crystal & symmetry & system & theory & remark & A$_{iso}$(⁶⁹Ga) [MHz] & ⁶⁹Ga anisotropic hyperfine parameter b (A∥ = a + 2b) [MHz] \\
\hline
wurtzite gallium mononitride & P6$_3$mc, hexagonal & $\mathrm{Ir_{i}}$, charge 0, spin 1/2, about Cs symmetry, nucleus: Ga with 4 N at 1.91 to 1.96 Å, 4.28 Å from the atom with the most spin & HSE & the isotropic part lacks core polarization & -11.5 & -0.46 \\
β-gallia & C2/m, monoclinic & $\mathrm{Be_{Ga}}$–$\mathrm{Be_{Ga}}$ complex, charge -1, spin 1/2, on the Ga site with 4 O at a mean 1.84 Å and the Ga site with 4 O at a mean 1.84 Å, about Cs symmetry, nucleus: Ga with 6 O at 1.92 to 2.21 Å, 4.41 Å from the atom with the most spin, mean of 2 alike & HSE & the isotropic part lacks core polarization & -1.72 & 0.52 \\
zinc-blende gallium monophosphide & F-43m, cubic & $\mathrm{P_{Ga}}$, charge +1, spin 1/2, about C3v symmetry, nucleus: Ga with 4 P at 2.35 to 2.43 Å, 4.57 Å from the atom with the most spin, mean of 6 alike & HSE & the isotropic part lacks core polarization & -4.40 & -0.47 \\